formula & space group & system & functional & nearest N–Ta separation [Å] & distance from N to the nearest ideal C lattice site (vacant) [Å] \\
\hline
tantalum hemicarbide (Ta2C) & #164 & N bound to the C vacancy, N at a site neighboring 6 Ta & DFT (r2SCAN) & 2.19 & 0.00 \\